GeO2 doped to 10^15.1 cm⁻³ with aluminum, grown at 1000 °C in 10^0 bar of hydrogen with the anion chemical potential a fraction 1 of the way from the anion-poor to the anion-rich limit, and subsequently annealed at 1000 °C by VASP (PBEsol with hybrid band edges) (remark: hydrogen from H2 or its compound with the anion, whichever gives it the lower chemical potential) -> EF at room temperature 0.485 eV, acceptor energy level 0.313 eV, common logarithm of the compensating charge per cubic centimetre 14.8, chemical-potential supersaturation -1.80 eV
AlIn3P4 on −0.5%-strained Ga4As3Sb (anion first, with Zn–Se pairs) by GGA-PBEsol -> magnitude of the lattice strain in the barrier layer 0.552 %
HgSb2O6 [P-31m] by HSE -> calculated minimum direct band gap 2.91 eV
Ba3BiAlO3(0 0 1) surface [P21/m, No. 11] by r²SCAN+rVV10 -> semilocal ionization energy 3.62 eV, semi-local DFT electron affinity (EA) 2.33 eV